Computed values

Compound  Case  Method  Remark  Surface stress along the 5.08 Å cell edge (tensile positive) [N/m]  Surface stress perpendicular to the 5.08 Å cell edge (tensile positive) [N/m]  abs. shear surface stress (along the 5.08 Å cell axis) [N/m]
free-standing ZrO2 slab (parent phase: polar orthorhombic Pca21, orientation: (110), cation layers: 8)  polar axis along c, 1 O replaced by NH on each surface per 37 Å² cell  r2SCAN+rVV10  not checked against measurements  -2.71  0.45  0.02